vdW-DF3-opt1 run on ClSe2 (C2/m) finished: bulk modulus B_0 = 26 GPa
PBEsol+DMFT run on Y4PdAu2Zn intermetallic (R-3m), ε_[11-20] = +1%, uniaxial finished: maximum dynamically screened moment of a d shell in the paramagnetic state = 0.000 μB, largest instantaneous d-shell magnetic moment = 0.729 μB, quasiparticle mass enhancement 1/Z = 1.001